DFT results

formula; case; functional; Eckart tunneling factor at the highest transition state (100 °C); Eckart tunneling factor at the highest transition state (200 °C); Eckart tunneling factor at the highest transition state (300 °C); Eckart tunneling factor at the highest transition state (400 °C)
gas-phase protolysis Ir(acac)3 + HCl → Ir(acac)2Cl + Hacac; Hacac: acetylacetone (enol), acac: acetylacetonate; ωB97M-V//ωB97X-D3(BJ); 1; 1; 1; 1
gas-phase formation of Zr(SiH₃)F₃ and SiH₃F from ZrF₄ and Si₂H₆ by silylation; -; ωB97M-V//ωB97X-D3(BJ); 1; 1; 1; 1
gas-phase formation of WO(SiH₃)F₃ and HF from WOF₄ and SiH₄ by silylation; -; ωB97M-V//ωB97X-D3(BJ) (ωB97X-V for some structures); 2.6; 1.8; 1.5; 1.3
gas-phase ligand exchange NiCp2 + AlH3 → NiHCp + AlH2Cp; -; ωB97M-V//ωB97X-D3(BJ); 1; 1; 1; 1